Formula, Symmetry, Functional, Atomic volume [Å3/atom]
V5In, Cmmm, DFT-r2SCAN, 14.5